Calculated properties

1. Ir2Ta2La (I4/mmm): vdW-DF2 heat of formation -0.71 eV per atom
2. CdPb4S5 (R-3m): PET-OMAD-S (machine-learned potential) V/N 24.4 Å³/atom